Calculated properties

Calculations on a 5-layer stack of MoS2 in AbA BcB CbC BaB AcA stacking (registry given bottom first, anions in caps) with rev-vdW-DF2 with spin-orbit coupling (remark: not checked against measurements) yield a mean on-site electrostatic potential of layer 2 with respect to that of layer 1 (layers labeled from the bottom) of -52.9 mV, a mean on-site electrostatic potential of layer 3 with respect to that of layer 2 (layers labeled from the bottom) of -1.2 mV, a mean on-site electrostatic potential of layer 4 with respect to that of layer 3 (layers labeled from the bottom) of -61.6 mV and a mean on-site electrostatic potential of layer 5 with respect to that of layer 4 (layers labeled from the bottom) of -71.1 mV.

Calculations on a 4-layer stack of WSi2N4 in AbBcBbA BcCaCcB CaAbAaC AbBcBbA stacking (registry given bottom first, anions in caps) with rev-vdW-DF2 with spin-orbit coupling (remark: not checked against measurements) yield a mean on-site electrostatic potential of layer 2 with respect to that of layer 1 (layers labeled from the bottom) of 140.7 mV, a mean on-site electrostatic potential of layer 3 with respect to that of layer 2 (layers labeled from the bottom) of 139.9 mV and a mean on-site electrostatic potential of layer 4 with respect to that of layer 3 (layers labeled from the bottom) of 135.7 mV.

Calculations on 5L-WS2 in the AbA BcB AbA BaB AcA configuration (registry given bottom first, anions in caps) with LDA (remark: not checked against measurements) yield a mean on-site electrostatic potential of layer 2 with respect to that of layer 1 (layers labeled from the bottom) of -65.6 mV, a mean on-site electrostatic potential of layer 3 with respect to that of layer 2 (layers labeled from the bottom) of 76.4 mV, a mean on-site electrostatic potential of layer 4 with respect to that of layer 3 (layers labeled from the bottom) of 0.1 mV and a mean on-site electrostatic potential of layer 5 with respect to that of layer 4 (layers labeled from the bottom) of -90.0 mV.

Calculations on a 5-layer stack of BN in Ab Bc Ca Ac Ba stacking (registry given bottom first, anions in caps) with LDA (remark: not checked against measurements) yield a mean on-site electrostatic potential of layer 2 with respect to that of layer 1 (layers labeled from the bottom) of 163.3 mV, a mean on-site electrostatic potential of layer 3 with respect to that of layer 2 (layers labeled from the bottom) of 145.3 mV, a mean on-site electrostatic potential of layer 4 with respect to that of layer 3 (layers labeled from the bottom) of -0.1 mV and a mean on-site electrostatic potential of layer 5 with respect to that of layer 4 (layers labeled from the bottom) of -160.9 mV.

With LDA, we obtain for 5L WSe2 (AbA/BcB/AbA/BcB/AbA) (registry given bottom first, anions in caps) (remark: not checked against measurements) a mean on-site electrostatic potential of layer 2 with respect to that of layer 1 (layers labeled from the bottom) of -49.6 mV, a mean on-site electrostatic potential of layer 3 with respect to that of layer 2 (layers labeled from the bottom) of 60.7 mV, a mean on-site electrostatic potential of layer 4 with respect to that of layer 3 (layers labeled from the bottom) of -60.7 mV and a mean on-site electrostatic potential of layer 5 with respect to that of layer 4 (layers labeled from the bottom) of 49.6 mV.

With optB86b-vdW, we obtain for a stack of α-In2Se3-type Ga2Se3 (fourfold side down), α-In2Se3-type Ga2Se3 (fourfold side up) and α-In2Se3-type Ga2Se3 (fourfold side down) (bottom to top) in AbBcA BcAaB AbBcA stacking (sites lettered from the bottom, anions in capitals) (remark: not checked against measurements) a mean on-site electrostatic potential of layer 2 with respect to that of layer 1 (layers labeled from the bottom) of 2.9 mV and a mean on-site electrostatic potential of layer 3 with respect to that of layer 2 (layers labeled from the bottom) of -12.9 mV.

Calculations on a 3-layer stack of MoSi2N4 in AbBcBbA BcCaCcB AbBcBbA stacking (registry given bottom first, anions in caps) with HSE06 on r2SCAN+rVV10 geometries (remark: not checked against measurements) yield a mean on-site electrostatic potential of layer 2 with respect to that of layer 1 (layers labeled from the bottom) of 125.5 mV and a mean on-site electrostatic potential of layer 3 with respect to that of layer 2 (layers labeled from the bottom) of -125.5 mV.

With rev-vdW-DF2, we obtain for a 4-layer stack of InSe in AbbA BaaB AccA CaaC stacking (sites lettered from the bottom, anions in capitals) (remark: not checked against measurements) a mean on-site electrostatic potential of layer 2 with respect to that of layer 1 (layers labeled from the bottom) of 22.5 mV, a mean on-site electrostatic potential of layer 3 with respect to that of layer 2 (layers labeled from the bottom) of -9.3 mV and a mean on-site electrostatic potential of layer 4 with respect to that of layer 3 (layers labeled from the bottom) of -19.5 mV.